With RPBE, we obtain for HfZr4N5 (Immm) a near-Fermi-level density of states (DOS, window half-width ≈ 0.4 eV) of 0.324 states/eV per atom.